Compound & Symmetry & System & Method & Remark & Result \\
\hline
L12 ZrPt$_3$ & - & +1.5% biaxial strain in the (001) plane & PBEsol & - & D(E) averaged from about 0.2 eV below to about 0.2 eV above E$_F$ 0.144 states/eV per atom; E$_{strain}$ 7.803 meV/atom; average of the two in-plane principal stresses (tension taken as positive) 5.096 GPa; ⟨v$_F$⟩ 3.857 10⁵ m/s \\
ReO3-type calcium hexafluorozirconate & - & +1.6% biaxial strain in the (001) plane & AM05 & - & E$_{strain}$ 5.054 meV/atom; average of the two in-plane principal stresses (tension taken as positive) 2.455 GPa \\
orthorhombic CsAuZnTe$_2$ & #67 & - & HSE06 & - & calculated minimum vertical band gap 2.736 eV \\
YRh3Al2 & P6/mmm & - & HSE06 & - & V/N 16.6 Å3/atom \\
cubic MgNi$_4$Sb & #216 & - & PET-OMat-S (machine-learned potential) & - & bulk modulus K 127 GPa \\
hexagonal CuAl$_2$Si & #194 & - & rMS-RPBEl & - & D(E) averaged from about 0.2 eV below to about 0.2 eV above E$_F$ 0.406 states/eV per atom \\
monoclinic Ta$_3$VC$_2$ & #6 & - & PBEsol & - & bulk modulus K 257 GPa \\
CaMgHfZrN4 & P2/m & - & LDA & - & V/N 11.9 Å3/atom \\
TaNiAs & P-62m & - & r2SCAN & - & crystallographic density D$_x$ 12.37 g/cc; mean nearest-neighbour distance 2.416 Å; unit cell dimension a 6.122 Å; lattice constant c 3.904 Å; Ta-site bond length averaged over the 15 nearest neighbours 2.900 Å \\
Y2ScNa3O6 & C2/m & - & r2SCAN & - & Na-site bond length averaged over the 2 nearest neighbours 2.435 Å \\
MgBe2Te3 & Cc & - & RS-DDH & - & calculated minimum vertical band gap 3.245 eV \\
tetragonal AgCuHgSnSe$_4$ & #82 & on the lattice of AgCuHgGeSe4 & HSE06 & - & calculated minimum vertical band gap 0.281 eV \\
tetragonal HfIrGe$_2$ & #129 & - & PBEsol & - & elastic stiffness constant C$_{33}$ 239.1 GPa; elastic stiffness constant C$_{44}$ 83.73 GPa; polycrystalline Poisson's ratio ν (Hill average) 0.262; longitudinal sound speed in the polycrystalline material 4.501 km/s; v$_t$ (polycrystal) 2.555 km/s; elastic-constant Debye temperature T$_D$ 331.1 K \\
hexagonal Zr$_6$PtBiSb & #174 & - & rev-vdW-DF2 & doubtful: it includes the strain energy of another functional's geometry & excess enthalpy over a mechanical mixture of P-62m Zr$_6$PtSb$_2$ and P-62m Zr$_6$PtBi$_2$ -0.897 meV/atom \\
cubic V$_3$Te & #221 & - & r2SCAN+SOC & - & V/N 15.0 Å3/atom \\
BeAg2GeS4 & I-42m & - & DD-r2SCANH+SOC & - & calculated minimum vertical band gap 2.160 eV \\